Computed values

Within GGA-PBEsol, the Mo1 Ta4 W1 (110) surface in P4/mmm, #123 (4.5 Å film) is found to have a work function of 4.7 eV.

the Ag3 Co3 Cu1 (112̄0) surface in R3m, #160 (6.7 Å film) was studied in GGA-PBEsol, where its work function equals 4.4 eV.